Calculations on Sr2Cu4Sb3As in #115 with r²SCAN yield an interband imaginary permittivity ε″ at 0.5 eV of 58, an interband imaginary permittivity ε″ at 0.75 eV of 27, an interband imaginary permittivity ε″ at 1 eV of 13, an interband imaginary permittivity ε″ at 1.25 eV of 6.8, an interband imaginary permittivity ε″ at 1.5 eV of 4.7 and an interband imaginary permittivity ε″ at 2 eV of 5.0.
Calculations on YIn2 in #141 with r²SCAN yield an interband imaginary permittivity ε″ at 0.5 eV of 89, an interband imaginary permittivity ε″ at 0.75 eV of 62, an interband imaginary permittivity ε″ at 1 eV of 48, an interband imaginary permittivity ε″ at 1.25 eV of 30, an interband imaginary permittivity ε″ at 1.5 eV of 27 and an interband imaginary permittivity ε″ at 2 eV of 23.
Calculations on Ta2NbV in #123 with r²SCAN yield an interband imaginary permittivity ε″ at 0.5 eV of 95, an interband imaginary permittivity ε″ at 0.75 eV of 97, an interband imaginary permittivity ε″ at 1 eV of 45, an interband imaginary permittivity ε″ at 1.25 eV of 26, an interband imaginary permittivity ε″ at 1.5 eV of 19 and an interband imaginary permittivity ε″ at 2 eV of 17.
With r²SCAN, we obtain for Hf3NiCu2Al3 in #189 an interband imaginary permittivity ε″ at 3 eV of 14 and an interband imaginary permittivity ε″ at 5 eV of 9.5.